Computed values

formula & case & method & remark & incorporation energy (negative if favourable) [eV] \\
\hline
clean GaSb(110) & reaction As (adatom) + Sb (top layer) → As (top layer) + Sb (adatom) (incorporation of an adatom), 1.58 nm² cell & HSE06-D3(BJ)//r²SCAN+rVV10 & not checked against measurements; includes a rearrangement of the surface & -0.26 \\
clean Si(001)-(2×1) surface with Sb as the topmost atomic layer & reaction Pb (adatom) + Sb (top layer) → Pb (top layer) + Sb (adatom) (incorporation of an adatom), surface supercell of 2.36 nm² & rev-vdW-DF2//r²SCAN+rVV10 & not checked against measurements; includes a rearrangement of the surface & 0.75 \\
adsorbate-free InAs(110) & reaction Te (adatom) + As (top layer) → Te (top layer) + As (adatom) (incorporation of an adatom), surface supercell of 1.57 nm² & RPBE//r²SCAN+rVV10 & not checked against measurements & 0.10 \\
adsorbate-free InAs(110) & reaction Mg (adatom) + In (top layer) → Mg (top layer) + In (adatom) (incorporation of an adatom), surface supercell of 1.57 nm² & rev-vdW-DF2//r²SCAN+rVV10 & not checked against measurements; includes a rearrangement of the surface & -0.65 \\